Simulation summary

Q: What does r2SCAN+rVV10 give for antipolar orthorhombic (Pbca) HfO2 with Mg on 3.12% of the cation sites and compensating vacancies on 1.56% of the O sites (clamped to the polar phase's (001) plane at -2% biaxial strain, in its own lowest orientation, one quasi-random Hf31MgO63 cell)?
A: The ECN(Mg) is 5.8, the mean Mg bond length is 2.127 Å, the ECN(Hf) is 6.7, the mean Hf bond length is 2.129 Å, the ECN(O) is 3.4 and the mean O bond length is 2.127 Å.

Q: What does r2SCAN+rVV10 give for anatase TiO2 with 4 Mg for Ti and 8 Ta for Ti in 12 formula units (lowest arrangement found, stress-free, space group P-1) (remark: not checked against measurements)?
A: The effective co-ordination number of magnesium is 5.8, the maximum Mg displacement from the ideal position is 0.07 Å and the maximum O displacement from the ideal position is 0.13 Å.

Task: estimate the r2SCAN+rVV10 result for magnesium-doped tetragonal Hf0.5Zr0.5O2 (space group P42/nmc) with Mg on 3.12% of its cation sites and compensating vacancies on 1.56% of its O sites (clamped to the polar phase's (001) plane at -2% biaxial strain, in its own lowest orientation, one quasi-random Zr16Hf15MgO63 cell).
Answer: ECN(Mg) 4.9, mean Mg bond length 2.078 Å, ECN(Hf) 6.6, mean Hf bond length 2.129 Å, ECN(Zr) 6.6 and mean Zr bond length 2.146 Å

Q: What does r2SCAN+rVV10 give for ZrO2:Mg (Pca2₁, 3.12% cation-site substitution, 1.56% of O sites vacant for charge balance) ((111) film at 0% biaxial strain, one quasi-random Zr31MgO63 cell)?
A: The ECN(Mg) is 5.5, the mean Mg bond length is 2.106 Å, the ECN(Zr) is 6.7, the mean Zr bond length is 2.143 Å, the ECN(O) is 3.4 and the mean O bond length is 2.142 Å.